Simulation summary

| compound | symmetry | case | method | remark | result |
|---|---|---|---|---|---|
| second saddle point along the reaction coordinate for Ge–Sn cleavage by OH⁻ in water (GeSn modeled as a GeF3-SnH3 cluster) | - | 3 further explicit waters, etchant at 1 mol/L, associative path; at this point: Ge-O forms and Ge-Sn breaks | B3LYP-D4/C-PCM | - | length of the Ge–Sn bond to the leaving group 3.751 Å; magnitude of the imaginary frequency ν‡ 47 cm⁻¹; Ge···O distance for the bond being formed 1.902 Å; bond angle between the attacking and departing groups 71 deg |
| O vacancy in the vicinity of the a-InGaZnO4/a-SiO2 interface (model no. 2) | - | 0.4 Å into the amorphous SiO2 from interface 1, total charge +2, reaction: H in the O vacancy + H on a nearby anion → the vacancy + H2 | r²SCAN + harmonic transition-state theory | one path at one site in one model; no saddle lies above both ends; only H's modes are counted, with one too many at the saddle; no tunnelling; not checked against measurements | H/D KIE for the forward step at 125 °C 2.4; H/D KIE for the forward step at 400 °C 1.4 |
| fcc Al Σ3 (111)[1-10] symmetric tilt grain boundary | - | - | RPBE | not checked against measurements | work of separation into two free surfaces 1.47 J/m^2 |
| amorphous InGaZnO4 of low density (5.24 g/cm³) | - | In atom (neighbours O at 2.02, 2.05, 2.06 and 2.14 Å; nearest metal Zn at 3.15 Å; 2.72 Å from the defect) at interstitial H (charge 0; as H on metal; nearest metals Zn at 1.8 Å, In at 2.4 Å, Zn at 2.6 Å, In at 2.7 Å and Zn at 2.8 Å) | LAK on r²SCAN geometries | a learned potential made the glass; the structure isn't a minimum in HSE06; the isotropic part lacks core polarization; this form is never the stable one in HSE06 | ¹¹⁵In isotropic hyperfine coupling constant -107 MHz; smallest-magnitude eigenvalue of the In-115 hyperfine matrix -104 MHz; principal ¹¹⁵In hyperfine coupling constant of intermediate magnitude -107 MHz; ¹¹⁵In A-tensor principal value (largest by absolute value) -109 MHz |
| bare RuAl(110) | - | C atom (in CH3; bonded to 3 H, and to Al and 2 Ru of the surface; one of 2 alike) of reacted InMe3 (split into CH3In (on Al and Ru) and 2 × CH3 (on Al and Ru)), coverage 1.00 per nm² | r²SCAN ΔSCF on r²SCAN+rVV10 geometries | its lab check passed, but had no case like this; other products may be lower | binding energy Eb of the carbon 1s level with respect to the Fermi energy after calibration to one experimental line 284.22 eV |
| Si-O bond-breaking reaction of water with the borosilicate glass model SiF3-OB(OH)2 in aqueous solution (aided by H3PO4) | - | 3 additional explicit H₂O, etchant at 1 mol L⁻¹, associative reaction path | r²SCAN-D4/SMD//B3LYP-D4 | this method missed its lab check; the change with temperature is unreliable | log10 of the Eyring rate constant per bond (s⁻¹) at 80 °C and 1 M etchant 6.0; log10 of the Eyring rate constant per bond (s⁻¹) at 160 °C and 1 M etchant 5.2 |
| the reaction CH3C(O)2CHC(CH3)O* → CH3C(O)2CHC(CH2)O* + H* on Rh(211) | - | - | rev-vdW-DF2 | not checked against measurements | reaction energy for separately adsorbed reactants and products -0.48 eV |
| unsupported 12-cation-layer HfO2 (110) slab cleaved from the cubic Fm-3m phase | - | clean surface, symmetry-constrained | r²SCAN+rVV10 | not checked against measurements; keeps its phase only while its symmetry is held; the k-mesh can miss a band edge | bulk-referenced electron affinity (average of the two surfaces) 1.29 eV |
| SiH2SiH2 adspecies on the Si termination of NiSi2(111) | - | - | optB88-vdW//rev-vdW-DF2 | the same calculation in rev-vdW-DF2 missed its lab check | formation energy (reference species: SiH4(g), H2(g)) -1.00 eV |
| amorphous WO3, OH coverage 4.1 nm⁻² (native WOx model) | - | reaction HfCpCl3 → Hf(C5H5)Cl2* + Cl* (HfCpCl3 = trichloro(cyclopentadienyl)hafnium), 1.46 nm² slab cell, gas phase at 10 Pa | transition-state theory on rev-vdW-DF2//r²SCAN+rVV10 | this method missed its lab check on sticking probabilities; one patch of a glass that a learned potential made; the product can fall back, so it assumes a further step that takes 1 s; with estimated vibrations | log10 of the net turnover frequency in s⁻¹ at 150 °C, neglecting competing reactions -16.0; log10 of the net turnover frequency in s⁻¹ at 250 °C, neglecting competing reactions -16.0; log10 of the net turnover frequency in s⁻¹ at 350 °C, neglecting competing reactions -15.9; log10 of the net turnover frequency in s⁻¹ at 450 °C, neglecting competing reactions -15.9 |
| alpha-antimony(III) telluride | - | Si_Sb | HSE06 + a hydrogenic model with r²SCAN's band mass | an unsure finite-size correction; spin-orbit coupling matters here, and is left out; this method missed its lab check | (0/-1) defect level above the top of the valence band 0.00 eV; (0/-1) defect level below the bottom of the conduction band 0.43 eV |
| amorphous Ta2O5 with 4.7 OH per nm² | - | tetrakis(dimethylamido)hafnium adsorbed on a full inhibitor layer of ethanol (bound by EtOH + OH* → C2H5O* + H2O; 4.7 per nm²), 1.27 nm² cell | optB88-vdW//r²SCAN+rVV10 | not checked against measurements; one patch of a glass that a learned potential made; the slab has a lower form | adsorption energy for molecular (undissociated) adsorption, negative if favorable -1.47 eV |
| gaseous TeBr⁻ | - | singlet, anion of: tellurium monobromide | ωB97X-D3(BJ) | - | R_Te–Br 2.559 Å |
| amorphous TiO2 with 4.1×10¹⁴ OH/cm² | - | Mo(CO)6 adsorbed, 1.46 nm² slab cell, gas phase at 10 Pa | transition-state theory on r²SCAN+rVV10 | not checked against measurements; one patch of a glass that a learned potential made | common logarithm of the fraction of sites occupied by the intact molecule at equilibrium at 250 °C, disregarding reactions -6.9 |
| rutile-structured TiO2 with 2 erbium substituted for titanium and 1 missing oxygen atom per 8 formula units | - | lowest-energy configuration found, zero stress, space group Imm2, ideal rutile axes a ≤ b | DFT (PBEsol) | the same calculation in r2SCAN+rVV10 missed its lab check; undoped rutile TiO2 comes out much too soft | wavenumber of the soft transverse optical phonon polarised along a 213 cm⁻¹; soft-mode wavenumber along b 213 cm⁻¹; soft-mode frequency along the c axis 117 cm⁻¹; fractional soft-mode contribution to ε_ion along a 0.15; soft-mode fraction of the ionic dielectric tensor component ε_ion,bb 0.15; soft-mode dielectric strength normalised to the sum over all polar phonons (E ∥ c) 0.22 |
| dissociative electron capture by gaseous SbCl2I to give SbClI⁻ and atomic chlorine | - | - | B2GP-PLYP-D3(BJ)//ωB97X-D3(BJ) | not checked against measurements; a ground state's spin is unsure | thermochemical onset at 0 K 1.27 eV |
| CH2 adsorbed on Mo(111) | - | - | RPBE//rev-vdW-DF2 | the same calculation in rev-vdW-DF2 missed its lab check | formation energy (reference species: CH4(g), H2(g)) 0.90 eV |
| amorphous In-Ga-Zn oxide (In:Ga:Zn = 1:1:2) | - | Ga atom (bonded to 5 O; 2.50 Å from the defect) at an O vacancy (charge 0; the missing O was bonded to 1 In, 1 Ga and 2 Zn; nearest metals Zn at 1.6 Å, In at 1.9 Å, Zn at 2.3 Å, Ga at 2.5 Å and Zn at 3.2 Å) | LAK on r²SCAN geometries | such values missed their lab check; a learned potential made the glass; it may ionize in a larger cell; includes a lasting rearrangement of the glass | ⁷¹Ga quadrupole coupling constant (C_Q) 25.1 MHz |
| gaseous N,N-dimethylpropylamine (NMe2Pr) | - | N atom (bonded to 3 C), isolated-molecule calculation | PBEsol ΔSCF on r²SCAN+rVV10 geometries | - | vacuum-referenced N 1s core-level binding energy calibrated against one experimental peak 404.67 eV; shift in N 1s core ionisation energy relative to nitrogen attached to 3 H in NH3 gas -0.84 eV |
| 4H-silicon carbide | P6_3mc, #186 | V_C–Cl_C pair, hh configuration (hexagonal C site + hexagonal C site), total magnetic moment 1 μB for q = +2 and 0 μB for q = +1, metastable configuration for q = +2 | r2SCAN meta-GGA | such values missed their lab check | PL band width W(0 K) for electron capture by the +2 state 0.38 eV; 0 K emission peak width (FWHM) for capture of a VBM hole by the +1 charge state 0.35 eV |
| amorphous SiO2 with 4.1 OH per nm² | - | reaction O-H* + HfCp(NMe2)3 → O-Hf(C5H5)(NMe2)2* + HNMe2 (HfCp(NMe2)3 = (cyclopentadienyl)tris(dimethylamido)hafnium) at a full inhibitor layer of HCOOH (bound by HCOOH + OH* → CHO2* + H2O; 4.1 per nm²), less one molecule per cell,, 1.45 nm² cell | HSE06-D3(BJ)//r²SCAN+rVV10 | not checked against measurements; from a constrained structure, not a true saddle; one patch of a glass that a learned potential made; other bonds change too; the slab has a lower form | ETS relative to the separated reactants -1.51 eV; ΔETS, inhibited minus uninhibited surface, each at its best site 0.15 eV |
| SiH3OH* → SiH2OH* + H* on the Si-terminated Mo3Si(110) surface | - | - | RPBE//rev-vdW-DF2 | not checked against measurements | reaction energy for separately adsorbed reactants and products 0.28 eV |
| amorphous Al2O3 with 7.2×10¹⁴ OH/cm² | - | reaction O-H* + Mo(NtBu)2(NMe2)2 → O-Mo(NtBu)2(NMe2)* + HNMe2 (Mo(NtBu)2(NMe2)2 = bis(tert-butylimido)bis(dimethylamido)molybdenum) at a full inhibitor layer of butylphosphonic acid (bound by BuPO3H2 + OH* → PC4H10O3* + H2O; 5.4 per nm²), surface cell area 1.11 nm² | r²SCAN+rVV10 | not checked against measurements; crowded by its periodic images; from a constrained structure, not a true saddle; one patch of a glass that a learned potential made; the reference layer relaxed to a lower form; the slab has a lower form | ΔE‡ (from the adsorbed state) 17.90 eV |
| the gas-phase reaction Ta(CH3)3Cl2 → Ta(CH2)(CH3)Cl2 + CH4 | - | - | r²SCAN-D4//PBE0-D3(BJ) | not checked against measurements | ΔH_298K of reaction 63.1 kJ mol⁻¹ |